First-principles data

compound & case & method & result \\
\hline
Σ7 (321) symmetric tilt boundary about [-111] in CsCl-type RuAl with sulfur in place of ruthenium & boundary loaded with 1.0 solute atoms per nm² & r2SCAN meta-GGA & shortest S-Ru distance 2.32 Å; shortest S-Al distance 2.43 Å; Bader charge of the S solute -1.27 e; expansion normal to the boundary, relative to the clean one 0.08 Å \\
S at the (10-12)[1-210] symmetric tilt grain boundary in hcp Ru & substituting for Ru, 1.46 solute atoms per nm² & r2SCAN meta-GGA & shortest S-Ru distance 2.40 Å; Bader charge of the S solute -0.61 e; expansion normal to the boundary, relative to the clean one -0.05 Å \\